First-principles data

compound, system, method, remark, result
H-terminated Si(111) (one H per surface Si atom), "ordered monolayer of the alkene C13H26 (Si-H* + R-CH=CH2 → Si-CH2CH2R*, R = undecyl)", r2SCAN+rVV10 on rev-vdW-DF2 geometries, "not checked against measurements; a small difference, which magnifies errors", grafting energy per additional molecule between grafting densities of 3.13 and 3.91 nm⁻² (negative = favourable) -2.6 eV; grafting energy per additional molecule between grafting densities of 3.91 and 5.21 nm⁻² (negative = favourable) -0.2 eV
bare α-Al2O3(0001), "ordered monolayer of the sulfonic acid C8H18O3S (R-SO3H → RSO3* + H*, R = octyl, H* on a surface anion)", r2SCAN+rVV10 on rev-vdW-DF2 geometries, "not checked against measurements; a small difference, which magnifies errors", grafting energy per additional molecule between grafting densities of 2.56 and 3.41 nm⁻² (negative = favourable) -3.9 eV; grafting energy per additional molecule between grafting densities of 3.41 and 5.11 nm⁻² (negative = favourable) -2.4 eV
amorphous HfO₂ with 6.7×10¹⁴ OH/cm², "inhibitor layer of HCOOH (bound by HCOOH + OH* → CHO2* + H2O), supercell area of 1.19 nm²", r2SCAN+rVV10, this method missed its lab check on layers' densities and losses; one patch of a glass that a learned potential made, reaction energy per added molecule from 5 to 5.9 per nm² -0.06 eV; reaction energy per added molecule from 5.9 to 6.7 per nm² 0.20 eV
clean W(110), "ordered monolayer of the thiol C6H6S (R-SH → RS* + ½ H2, R = phenyl)", optB88-vdW on rev-vdW-DF2 geometries, "not checked against measurements; a small difference, which magnifies errors", grafting energy per additional molecule between grafting densities of 3.54 and 4.04 nm⁻² (negative = favourable) -1.9 eV; grafting energy per additional molecule between grafting densities of 4.04 and 4.72 nm⁻² (negative = favourable) -2.9 eV
bare Mo(110), "inhibitor layer of butyltrihydroxysilane (bound by Si(nBu)(OH)3 → SiC4H11O3* + ½ H2), 1.54 nm² cell", optB88-vdW//r2SCAN+rVV10, r2SCAN+rVV10 missed its lab check on layers' densities and losses, reaction energy per added molecule from 0 to 0.7 per nm² -2.58 eV; reaction energy per added molecule from 0.7 to 1.3 per nm² -2.77 eV; reaction energy per added molecule from 1.3 to 2 per nm² -2.89 eV; reaction energy per added molecule from 2 to 2.6 per nm² -2.90 eV; reaction energy per added molecule from 2.6 to 3.3 per nm² -2.99 eV; reaction energy per added molecule from 3.3 to 3.9 per nm² -2.80 eV
clean Cu(111), "inhibitor layer of pyridine (bound by pyridine → C5H4N* + ½ H2), supercell area of 1.48 nm²", RPBE//r2SCAN+rVV10, r2SCAN+rVV10 missed its lab check on layers' densities and losses, reaction energy per added molecule from 0 to 0.7 per nm² 0.77 eV; reaction energy per added molecule from 0.7 to 1.3 per nm² 0.94 eV; reaction energy per added molecule from 1.3 to 2 per nm² 0.98 eV; reaction energy per added molecule from 2 to 2.7 per nm² 1.25 eV; reaction energy per added molecule from 2.7 to 3.4 per nm² 1.20 eV; reaction energy per added molecule from 3.4 to 4 per nm² 1.30 eV
amorphous Ta₂O₅ with 4.7×10¹⁴ OH/cm², "inhibitor layer of trimethoxy(propyl)silane (bound by Si(nPr)(OMe)3 + H* → SiC5H13O2* + CH4O), supercell area of 1.27 nm²", HSE06-D3(BJ)//r2SCAN+rVV10, r2SCAN+rVV10 missed its lab check on layers' densities and losses; one patch of a glass that a learned potential made; the slab has a lower form, reaction energy per added molecule from 0 to 0.8 per nm² -1.56 eV; reaction energy per added molecule from 0.8 to 1.6 per nm² -1.15 eV; reaction energy per added molecule from 1.6 to 2.4 per nm² -0.80 eV
unmodified Cu₂O (111) surface, "ordered monolayer of the phosphonic acid C6H6F9O3P (R-PO(OH)2 → RPO3H* + H*, R = 1H,1H,2H,2H-perfluorohexyl, H* on a surface anion)", rev-vdW-DF2, "not checked against measurements; a non-stoichiometric surface may be more stable; a small difference, which magnifies errors; at one density or more, includes a rearrangement of the surface; at one density or more, a proton has passed between the heads, so the equation gives their average form", grafting energy per additional molecule between grafting densities of 2.15 and 3.23 nm⁻² (negative = favourable) -2.5 eV
bare Ru(0001), "ordered monolayer of the thiol C2H6S (R-SH → RS* + ½ H2, R = ethyl)", optB88-vdW on rev-vdW-DF2 geometries, "not checked against measurements; a small difference, which magnifies errors", grafting energy per additional molecule between grafting densities of 3.97 and 4.54 nm⁻² (negative = favourable) -2.2 eV; grafting energy per additional molecule between grafting densities of 4.54 and 5.29 nm⁻² (negative = favourable) -1.9 eV
hydroxylated α-cristobalite SiO₂(101) with 4.9 OH/nm² as single silanols, "ordered monolayer of the silanetriol C12H12O3Si (O-H* + R-Si(OH)3 → O-Si(OH)2R* + H2O, R = biphenyl-4-yl)", optB88-vdW on rev-vdW-DF2 geometries, "not checked against measurements; the silanes aren't cross-linked; a small difference, which magnifies errors; at one density or more, includes a rearrangement of the surface", grafting energy per additional molecule between grafting densities of 2.45 and 4.90 nm⁻² (negative = favourable) -1.2 eV
clean Co(0001), "inhibitor layer of ethanol (bound by EtOH → C2H5O* + ½ H2), supercell area of 1.47 nm²", optB88-vdW//r2SCAN+rVV10, r2SCAN+rVV10 missed its lab check on layers' densities and losses, reaction energy per added molecule from 4.1 to 4.8 per nm² -0.66 eV; reaction energy per added molecule from 4.8 to 5.4 per nm² -0.66 eV; reaction energy per added molecule from 5.4 to 6.1 per nm² 0.15 eV
"hydroxylated monoclinic ZrO2(-111), with 4.5 bridging OH per nm²", "inhibitor layer of pyridine (bound by pyridine → pyridine*), 1.33 nm² cell", HSE06-D3(BJ)//r2SCAN+rVV10, r2SCAN+rVV10 missed its lab check on layers' densities and losses; this layer may not form, reaction energy per added molecule from 0 to 0.8 per nm² -1.26 eV; reaction energy per added molecule from 0.8 to 1.5 per nm² -1.37 eV; reaction energy per added molecule from 1.5 to 2.3 per nm² -1.31 eV; reaction energy per added molecule from 2.3 to 3 per nm² -1.38 eV; reaction energy per added molecule from 3 to 3.8 per nm² -1.07 eV; reaction energy per added molecule from 3.8 to 4.5 per nm² -0.63 eV
"NH₂/NH-terminated amorphous Si₃N₄ (4.3 NH₂/nm², 4.3 NH/nm²)", "inhibitor layer of pinacolborane (bound by HBpin + H* → BC6H12O2* + H2), supercell area of 1.16 nm²", HSE06-D3(BJ)//r2SCAN+rVV10, r2SCAN+rVV10 missed its lab check on layers' densities and losses; one patch of a glass that a learned potential made; the slab has a lower form, reaction energy per added molecule from 0 to 0.9 per nm² -1.27 eV; reaction energy per added molecule from 0.9 to 1.7 per nm² -1.22 eV; reaction energy per added molecule from 1.7 to 2.6 per nm² -0.63 eV
bare TiN(100), "inhibitor layer of pyridine (bound by pyridine → C5H4N* + ½ H2), 1.78 nm² cell", rev-vdW-DF2//r2SCAN+rVV10, r2SCAN+rVV10 missed its lab check on layers' densities and losses; its electronic state is in doubt, reaction energy per added molecule from 3.4 to 3.9 per nm² -0.70 eV; reaction energy per added molecule from 3.9 to 4.5 per nm² -0.32 eV; reaction energy per added molecule from 4.5 to 5 per nm² -0.02 eV
amorphous TiO2 with 4.1 OH per nm², "inhibitor layer of pyridine (bound by pyridine + H* → C5H6N*), 1.46 nm² cell", optB88-vdW//r2SCAN+rVV10, r2SCAN+rVV10 missed its lab check on layers' densities and losses; one more molecule would fit; one patch of a glass that a learned potential made, reaction energy per added molecule from 0.7 to 1.4 per nm² -1.18 eV; reaction energy per added molecule from 1.4 to 2 per nm² -0.89 eV